Calculated properties

Compound	System	Method	Remark	Result
near-interfacial O_i defect in an a-HfO2/a-InGa3Zn2O8 stack	0.7 Å into the amorphous HfO2 from interface 1, bonded to 1 O at charge +2, bonded to 2 Hf + 2 Zn at charge -2	r2SCAN meta-GGA	one site in one model; a metastable level in HSE06; the glass itself may hold the carrier; includes a wider rearrangement of the stack; the same calculation in HSE06 missed its lab check	transition level above valence band of amorphous InGa3Zn2O8 (-1/-2) 0.78 eV
C on O's site with added H near the interface of amorphous Al2O3 on amorphous InGa3Zn2O8	1.0 Å into the amorphous InGa3Zn2O8 from interface 1	HISS	one site in one model; a metastable level in HSE06; includes a wider rearrangement of the stack; the same calculation in HSE06 missed its lab check	transition level above valence band of amorphous InGa3Zn2O8 (0/-1) 2.73 eV